Calculated properties

compound & space group & system & method & e²qQ/h of ²⁷Al [MHz] & nuclear quadrupole coupling asymmetry η & net spin within the atom's Voronoi cell [electrons] & atomic s spin population ρ_s (PAW sphere) [electrons] & atomic p spin population ρ_p (PAW sphere) [electrons] & d-projected spin magnetization within the atom's PAW sphere [electrons] \\
\hline
wurtzite AlN & P63mc & Ge on Al's site next to S on N's site, charge -1, spin 1/2, about Cs symmetry, nucleus: Al with 4 N at 1.89 to 1.92 Å and 1 Ge at 2.58 Å, 2.58 Å from the atom with the most spin, mean of 2 alike & DFT-HSE06 & 1.72 & 0.78 & 0.062 & 0.001 & 0.011 & 0.010 \\